[HSE] Co2Ni3Si10 (I4/mmm, tetragonal), Ge on the Si site (Ge_Si) (site 1 of 3), 2.5% Ge: density of states within about 0.4 eV of the Fermi level = 0.132 states/eV per atom
[LDA] MgHg4SeTe4 (Imm2), (100) surface, 9.1 Å film: electron affinity = 4.54 eV
[GGA-PBEsol] A15 Cr3Rh, Fe on the Cr site (Fe_Cr), 1 in 24 (remark: doubtful): lattice constant a = 4.573 Å, mean distance from the doped site to its 14 nearest neighbours = 2.646 Å, change in volume per atom = -0.018 %
[HSE] GaAlNSb (Cc, monoclinic), (010) slab, 3.7 Å film: mean distance to the nearest neighbour = 2.023 Å, distance between the film's outermost nuclei = 3.361 Å, shortest distance between two atoms = 1.807 Å
[r²SCAN] Fe4Pt4Ni (I4/mmm), (100) surface, 16.1 Å film: density of states within about 0.2 eV of the Fermi level = 0.725 states/eV per atom, spin polarisation near the Fermi level = -64.37 %, largest spin moment on one atom = 3.257 μB
[optB88-vdW] FeIr4Rh3 (C2/m, monoclinic), (010) slab, 5.4 Å film: calculated band gap = 0.00 eV
[r2SCAN+D3(BJ)] BiSBr (P21/m, monoclinic), atomically thin sheet, 3 layers: cleavage energy = 0.24 J/m2
[GGA-PBEsol] In4AsP3S4 (Cm): formation energy = -0.31 eV/atom
[r2SCAN+D4] Fr5HF4 (I4/m), (001) surface, 6.1 Å film: surface energy = 0.16 J/m2
[r2SCAN+rVV10] Mn6Ge2P (P-62m, hexagonal), neutral Ge monovacancy (V_Ge), 27-atom cell, from the pure elements (remark: doubtful: it includes the strain energy of another functional's geometry): formation energy = 2.46 eV
[PET-OMat-S (machine-learned potential)] Nb3VAu2 (Amm2, orthorhombic): shear modulus (Hill average) = 46.62 GPa, Young's modulus (Hill average) = 128.0 GPa, highest zone-centre vibration of the computed cell = 236.6 cm⁻¹, energy of mixing from Nb2Au and V2Au in the Fmmm structure = 16.68 meV/atom, Poisson's ratio (Hill average) = 0.372, longitudinal speed of sound in a polycrystal = 4.437 km/s
[r2SCAN+rVV10] MoRu2Ni (Imm2), (100) surface, 5.4 Å film (remark: doubtful: it includes the strain energy of another functional's geometry): surface energy = 3.22 J/m2
[GGA-PBEsol] CaCrNiAs2 (I-4m2, tetragonal), Mo on the Cr site (Mo_Cr), 1 in 5: density of states within about 0.4 eV of the Fermi level = 0.606 states/eV per atom, spin polarisation near the Fermi level = 8.02 %, net spin moment of the cell = 7.946 μB, largest spin moment on one atom = 1.927 μB
[HSE] AuAg2SiSe4 (I-42m, tetragonal), (100) slab, 5.8 Å film: calculated band gap = 0.00 eV
[r²SCAN] RuCo2Pt2Al5 (Amm2, orthorhombic): formation energy = -0.77 eV/atom
[r2SCANh] SrAgVO4 (P21/m, monoclinic), Zn on the Ag site (Zn_Ag), 1 in 4 (remark: doubtful: the moment doesn't fit the electron count, so bands are partly filled on this k-mesh): calculated widest gap near the Fermi level = 3.029 eV, calculated gap between filled and empty levels = 0.000 eV, net spin moment of the cell = 0.750 μB, largest spin moment on one atom = 0.318 μB